Computed values

| Compound | Case | Functional | Remark | Result |
|---|---|---|---|---|
| Si | interstitial niobium, charge +1, spin 1, about C3v symmetry, nucleus: Si with 4 Si at 2.34 to 2.46 Å and 1 Nb at 2.81 Å, 2.81 Å from the atom with the most spin, mean of 3 alike | hybrid DFT (HSE06) | sensitive to the k-mesh | Voronoi spin population of the atom 0.054 electrons; PAW-sphere p spin population of the atom 0.011 electrons; d-projected spin magnetization within the atom's PAW sphere 0.002 electrons |
| AlEt3 adsorbed on amorphous InGaZnO4 with 6.9 OH per nm² | not dissociated, surface concentration 0.86E14 cm-2 | r2SCAN+rVV10 | one small patch, and a learned potential made the glass; the surface is metastable, as it has a lower form; at best metastable, as a reacted form is lower in r2SCAN+rVV10 | surface preparation energy (distortion to the adsorption geometry) 0.23 eV; distortion energy of the adsorbate, E_dist,ads 0.36 eV; interaction energy between the distorted adsorbate and distorted surface -2.67 eV; adsorption energy contribution from nonlocal vdW correlation -0.54 eV |
| bare Ru(0001) | (benzene)(1,3-cyclohexadiene)ruthenium adsorbed, 1.01 nm² cell | rev-vdW-DF2//r2SCAN+rVV10 | this method missed its lab check on desorption; crowded by its periodic images; the adsorbed molecule has a nearly broken bond | molecular adsorption energy (negative if bound) -3.43 eV |
| amorphous InGaZnO_x (In/Ga/Zn molar ratio 1/3/6) | Zn atom (bonded to 4 O; 3.62 Å from the defect) (the higher in coupling of 2 such) at interstitial H (charge +1; as a hydroxyl; nearest metals Zn at 2.2 Å, Zn at 2.4 Å, Zn at 2.4 Å, Ga at 2.6 Å and Zn at 2.8 Å) | DFT (r2SCAN) | such values missed their lab check; a learned potential made the glass; includes a lasting rearrangement of the glass | ⁶⁷Zn quadrupole coupling constant (C_Q) 31.3 MHz; asymmetry parameter η of the electric field gradient tensor 0.21 |